{"compound": "Nb3Mo3GaGe", "space_group": "R3", "method": "DFT (PBEsol)", "single-crystal elastic constant C33 [GPa]": 340.6, "single-crystal elastic constant C44 [GPa]": 123.0, "VRH Poisson's ratio": 0.285, "polycrystalline longitudinal sound velocity [km s⁻¹]": 6.229, "shear sound speed (polycrystalline) [km s⁻¹]": 3.414, "elastic-constant Debye temperature TD [K]": 452.6}
{"compound": "Ti4RuAlC2", "space_group": "P-6m2", "method": "PET-OMat-S (machine-learned potential)", "atomic volume [Å³/atom]": 13.4}
{"compound": "Cr2Ni3", "space_group": "I4/mmm", "method": "SevenNet-l3i5 (machine-learned potential)", "Voigt–Reuss–Hill shear modulus [GPa]": 82.16, "Young's modulus (Voigt–Reuss–Hill average) [GPa]": 220.9, "single-crystal elastic constant C11 [GPa]": 358.4, "single-crystal elastic constant C12 [GPa]": 130.8, "single-crystal elastic constant C13 [GPa]": 198.4, "single-crystal elastic constant C33 [GPa]": 366.9}
{"compound": "BaZnGa2", "space_group": "Cmcm", "method": "PET-OMAD-S (machine-learned potential)", "atomic volume [Å³/atom]": 23.4}
{"compound": "LaVGeN", "space_group": "P4/nmm", "method": "r2SCAN meta-GGA", "formation energy [eV/atom]": -0.90}
{"compound": "C7H4Br2Se", "space_group": "P21/m", "method": "r2SCAN+D3(BJ)-ATM", "atomic volume [Å³/atom]": 14.4}
{"compound": "LaAsO4 (lanthanum arsenate)", "space_group": "I41/amd", "system": "(001)-plane biaxial strain: -2%", "method": "r2SCAN meta-GGA", "mean in-plane stress σ∥ (positive = tensile) [GPa]": -4.154}
{"compound": "Y2FePt3Si4", "space_group": "P-4m2", "method": "DFT (PBEsol)", "single-crystal elastic constant C33 [GPa]": 250.6, "single-crystal elastic constant C44 [GPa]": 77.64, "VRH Poisson's ratio": 0.321, "polycrystalline longitudinal sound velocity [km s⁻¹]": 5.264, "shear sound speed (polycrystalline) [km s⁻¹]": 2.703, "elastic-constant Debye temperature TD [K]": 355.7}
{"compound": "Li5MnPt6", "space_group": "Immm", "system": "ferromagnetic", "method": "HSE06 hybrid DFT", "density of states within about 0.4 eV of the Fermi energy [states/eV per atom]": 0.250, "spin polarisation in the vicinity of the Fermi level [%]": 5.40, "maximum spin magnetic moment on a single atom [Bohr magnetons]": 4.201}
{"compound": "InSe", "space_group": "C2/m", "system": "+2% uniaxial strain along [100]", "observed": "unstrained InSe (rhombohedral, R3m): smallest direct gap = 1.35 eV", "method": "HISS", "remark": "doubtful: the k-points may have missed a band edge, or a crossing of bands", "computed smallest valence-to-conduction band gap at the same k-point [eV]": 2.296}
{"compound": "MnAl (manganese aluminum)", "space_group": "P4/mmm", "system": "spin spiral with a rotation angle of 120°", "method": "r2SCAN meta-GGA", "magnetization M [Bohr magnetons per atom]": 0.00}
{"compound": "Ba2ScTaO6", "space_group": "P4/mmm", "method": "SevenNet-0 (machine-learned potential)", "lowest ω_opt(Γ) (< 0 if imaginary) [cm-1]": -97.68}
{"compound": "BaNdMn2O5", "space_group": "P4/mmm", "method": "MS-B86bl", "remark": "doubtful: it includes the strain energy of another functional's geometry", "formation energy [eV/atom]": -2.37}
{"compound": "Cs2MnF5", "space_group": "P4/mmm", "system": "+1.5% biaxial strain in the (001) plane", "method": "HSE06 hybrid DFT", "remark": "not the ground state", "magnetization M [Bohr magnetons per atom]": 0.50}
{"compound": "Cd4S2SeTe", "space_group": "P3m1", "system": "-3% uniaxial strain along [0001]", "method": "PBE0", "computed band gap [eV]": 1.51}
{"compound": "Ca2ScRuO6", "space_group": "C2/m", "system": "same cell size and shape as Sr2ScRuO6", "method": "MGGAC", "maximum spin magnetic moment on a single atom [Bohr magnetons]": 2.212}